formula	symmetry	method	result
ScCoCu	Imma	DFT-r2SCAN	avg. Bader vol. (Sc) 11.1 Å3; avg. Bader vol. (Co) 16.0 Å3; avg. Bader vol. (Cu) 15.4 Å3
La3BaTe4	Cmmm, #65	r²SCAN+rVV10	Ba 5d partial density of states at the Fermi level per eV per Ba atom 0.48; La 5d partial density of states at the Fermi level per eV per La atom 0.98; La 4f partial density of states at the Fermi level per eV per La atom 0.22; Te 5s partial density of states at the Fermi level per eV per Te atom 0.003; Te 5p partial density of states at the Fermi level per eV per Te atom 0.065